Al2Si2O7 in C2/m, no. 12 by r2SCAN meta-GGA => mean distance from Al to its 6 nearest neighbours 1.951 Å
AlNbO4 in P2/c by HSE06 hybrid DFT => mean distance from Al to its 6 nearest neighbours 1.915 Å
YSc2Al2N5 in Cm, no. 8 by r2SCAN meta-GGA => mean distance from Al to its 6 nearest neighbours 2.156 Å
OsAlO4 in P21/c, no. 14 by DFT (PBEsol) => mean distance from Al to its 6 nearest neighbours 1.910 Å
Sc2MoAl2Ga in C2/m, no. 12 by r2SCAN meta-GGA => mean distance from Al to its 6 nearest neighbours 2.663 Å, mean distance from Ga to its 6 nearest neighbours 2.662 Å
Al3Se2S2 in C2/m, no. 12 by r2SCAN meta-GGA => mean distance from Al to its 6 nearest neighbours 2.538 Å
AlVO4 in C2/m by HSE06 hybrid DFT => mean distance from Al to its 6 nearest neighbours 1.889 Å
ScInAl2N4 in Cm, no. 8 by HSE06 hybrid DFT => mean distance from Al to its 6 nearest neighbours 2.117 Å